| formula | symmetry | system | method | calculated smallest direct gap [eV] | observed |
|---|---|---|---|---|---|
| zincblende GaP | F-43m | - | GW (G0W0 from LDA) | 2.315 | smallest direct gap 2.89 eV (zincblende, 0 K) |
| SnHfZn2O6 | R3 | +1% axial strain in the [11-20] direction | r²SCAN | 3.305 | - |